DFT results

## Hf adatom defect in free-standing monolayer MoTe2 (2H phase)
rev-vdW-DF2 results
remark: the same atoms are lower as another defect; not checked against measurements
formation energy when neutral (from hcp Hf): 4.55 eV

## dissociation of adsorbed cyclo[C(CH)CHCHCHCH] into cyclo[C(C)CHCHCHCH]* and H* on Rh(111)
RPBE//rev-vdW-DF2 results
activation barrier from the adsorbed reactant: 0.63 eV

## antipolar Pbca phase of ZrO2 with Sc substituted on 6.25% of the cation sites and 1.56% of the O sites vacant for charge compensation, coherent with the (111) plane of the polar phase at +2% biaxial strain, in its own most stable orientation, one SQS supercell (Zr30Sc2O63)
DFT-LDA results
remark: not checked against measurements
shortest edge of the pseudocubic cell: 5.034 Å
middle edge of the pseudocubic cell: 5.086 Å
longest edge of the pseudocubic cell: 5.235 Å

## amorphous In-Ga-Zn oxide (In:Ga:Zn = 3:1:2), Zn atom (bonded to 5 O; to 4 O without the defect; 2.54 Å from the defect) at interstitial H (charge +1; as a hydroxyl; nearest metals Zn at 2.3 Å, Zn at 2.3 Å, Zn at 2.5 Å, In at 2.6 Å and In at 2.7 Å)
LAK on r2SCAN geometries results
remark: such values missed their lab check; a learned potential made the glass
quadrupole coupling C_Q of ⁶⁷Zn: -16.3 MHz

## second transition state in the aqueous cleavage of the Si-C bond of Si(OSiH3)3-CH3 (a cluster model of a low-k organosilicate) by HF with H3O⁺, 3 further explicit waters, etchant at 1 mol/L, its parts already together, associative path; at this point: Si-C breaks and H transfer
B3LYP-D4/C-PCM results
Si-C distance (bond to the leaving group): 2.035 Å
magnitude of the imaginary frequency: 1256 cm-1

## AlI/γ-TiAl(110) (Al-terminated)
detailed balance with unit sticking on optB88-vdW//rev-vdW-DF2 results
remark: the same calculation in rev-vdW-DF2 missed its lab check on binding energies
log10 of the desorption rate constant in s⁻¹ (200 °C): -8.6
log10 of the desorption rate constant in s⁻¹ (300 °C): -4.3
log10 of the desorption rate constant in s⁻¹ (400 °C): -1.3

## formation of the MoBr⁺/Br⁻ ion pair in electron collisions with free MoBr2 molecules
ωB97M-V//ωB97X-D3(BJ) results
remark: not checked against measurements
thermochemical threshold energy at 0 K: 7.94 eV

## amorphous Al2O3 with 7.2 OH per nm², reaction O-H* + MoO2Cl2 → O-MoO2Cl* + HCl at a full inhibitor layer of butyltrihydroxysilane (bound by Si(nBu)(OH)3 + OH* → SiC4H11O3* + H2O; 3.6 per nm²), less one molecule per cell,, 1.11 nm² cell, gas at 10 Pa
transition-state theory on HSE06-D3(BJ)//r2SCAN+rVV10 results
remark: not checked against measurements; one patch of a glass that a learned potential made; the separated products may be too high; the slab has a lower form; with estimated vibrations
Arrhenius activation energy of desorption of the gaseous product (400 °C): 0.26 eV
log10 of the rate constant of desorption of the gaseous product in s⁻¹ (400 °C): 13.1

## freestanding (111)-oriented monoclinic ZrO2 (P21/c) thin film with a thickness of 5 cation layers, with 1 × (3 O → 2 N) substitution on each surface per 49 Å² cell
r2SCAN+rVV10 results
remark: not checked against measurements
mean bond length in cation layer 1 (counted from the surface, mean of both faces): 2.106 Å
mean bond length in cation layer 2 (counted from the surface, mean of both faces): 2.152 Å
mean bond length in cation layer 3 (counted from the surface, mean of both faces): 2.141 Å

## orthorhombic Ga8Cu3Lu3 (No. 71), r2SCAN-relaxed structure, a < b < c
LAK + Boltzmann transport with a constant mean free path results
remark: not checked against measurements
transverse orbital magnetoresistance Δρ/ρ (averaged over three axes, with field times mean free path at 100 T nm): 3.7 %
transverse orbital magnetoresistance Δρ/ρ (averaged over three axes, with field times mean free path at 1000 T nm): 71 %
longitudinal orbital magnetoresistance Δρ/ρ (averaged over three axes, with field times mean free path at 100 T nm): 1.5 %
longitudinal orbital magnetoresistance Δρ/ρ (averaged over three axes, with field times mean free path at 1000 T nm): 23 %

## aqueous cleavage of the Si-O bond of Si(OH)F2-OSiH3 (a cluster model of SiO2) by water (helped by acetic acid), 3 additional explicit H₂O, etchant at 1 mol L⁻¹, associative reaction path
ωB97M-V/SMD//B3LYP-D4 results
remark: this method missed its lab check
electronic energy of the third intermediate relative to the separated reactants (adduct): -21.4 kJ/mol
electronic energy of the fourth transition state relative to the separated reactants (Si-O breaks): -17.5 kJ/mol
electronic energy of the product complex relative to the separated reactants: -30.1 kJ/mol

## clean Si(001)-(2×1) with one C substituted at the closest like top-layer site that is not bonded to the reaction site, reaction PH3(g) → PH2* + H* (dissociative adsorption) at the two atoms of one dimer (bare Si and bare Si), 2.36 nm² supercell
HSE06-D3(BJ)//r2SCAN+rVV10 results
remark: not checked against measurements
adsorption energy before reaction (negative if bound): -1.37 eV
reaction energy (from the separated reactants to the product): -2.44 eV

## initially unpassivated NiAl(110) with oxygen adsorbed to an areal density of 26.0 atoms/nm², removal of one surface atom as Ni(g), 0.92 nm² supercell
r2SCAN+rVV10 results
remark: not checked against measurements; a rebuilt layer, which a real surface needn't reach; an upper bound
removal energy (at the easiest site found, with any ligands taken from the surface): 5.95 eV

## free-standing (101)-oriented anatase TiO2 film (I41/amd, 2 cation layers thick), pristine surface
HSE06 on r2SCAN+rVV10 geometries results
remark: not checked against measurements; these methods wrongly put other TiO2 phases below rutile
energy relative to the bulk rutile (P42/mnm) phase: 219.0 meV per cation
energy of the crystal that it was cut from relative to the bulk rutile (P42/mnm) phase: -91.7 meV per cation

## solid Zr(C9H19O4Si2)2(OSiMe3)2 (C9H19O4Si2 has SMILES C[Si](C)(C)OC(=O)C=C([O-])O[Si](C)(C)C), crystal of discrete molecules packed in C2/c, 2 f.u. in the primitive cell
rev-vdW-DF2 results
remark: the volume may be wrong, to judge by measurements
density: 1.250 g/cm³
lattice constant along the unique axis: 11.182 Å
lowest optical phonon wavenumber at Γ: 21 cm-1

## amorphous In-Ga-Zn oxide (In:Ga:Zn = 4:2:3), O atom (bonded to 1 In, 1 Ga and 2 Zn; to 1 Ga and 2 Zn without the defect; 2.69 Å from the defect) at interstitial H (charge -1; as a hydroxyl; nearest metals Zn at 2.3 Å, Ga at 2.3 Å, Zn at 2.6 Å, Zn at 2.7 Å and In at 2.7 Å)
HSE06 on r2SCAN geometries results
remark: such values missed their lab check; a learned potential made the glass; metals trap two of the electrons, and in HSE06 such forms are almost never as stable as charge +1
quadrupole coupling C_Q of ¹⁷O: 2.34 MHz